| crystal | case | method | remark | net Nb growth per cycle (100 °C) [atoms/nm²] | net Si growth per cycle (100 °C) [atoms/nm²] |
|---|---|---|---|---|---|
| Nb(CH3O)5/Si3H8 thermal ALD of NbSi2 (Nb(CH3O)5 dosed first) on Si-terminated NbSi2(10-12) | doses: 10 Pa for 2 s then 100 Pa for 10 s, with 5 s purges | a mean-field microkinetic model on rev-vdW-DF2 (worse than guessing on published processes) | this model missed its lab check; growth from the precursor alone may be false; the model has no sink for the precursor's carbon, so any that stays limits growth; saturation is unsure, as dense layers rebuild the surface; no growth of NbSi2, with solid SiC favoured; that may be false, as this functional puts deposition too far uphill | 0.00 | 0.00 |